transition-state theory on HSE06-D3(BJ)//r2SCAN+rVV10 predicts that tetrakis(dimethylamido)titanium adsorbed on a full inhibitor layer of acetylacetone (enol) (bound by Hacac + NH2* → C5H7O2* + NH3; 3.4 per nm²), less one molecule per cell, on amorphous Si3N4 with 4.3×10¹⁴ cm⁻² NH2 and 4.3×10¹⁴ cm⁻² NH (1.16 nm² periodic slab, gas held at 10 Pa) (remark: not checked against measurements; one patch of a glass that a learned potential made; the slab has a lower form; with estimated vibrations) has a log10 of the equilibrium fractional coverage by the intact molecule, ignoring reactions (250 °C) of -12.4. r2SCAN+rVV10 predicts that a gain peak (mostly the antisymmetric deformation of CH3 bonded to N; the highest in wavenumber of 3 such) in the infrared difference spectrum (after less before, reacting groups only, field normal to the surface, 20 cm-1 line width) of the step Hf(NEtMe)4 → Hf(NEtMe)3* + NEtMe* on bare Si(100), with buckled dimers (p(2×2)) (1.2 nm² cell) (remark: not checked against measurements; this method's intensities are noisy on Si and Ge, and weak ones by twofold or more; the product may have lower forms) has an infrared intensity gained (per cell, as that of one line of the same height) of 8.9 km/mol.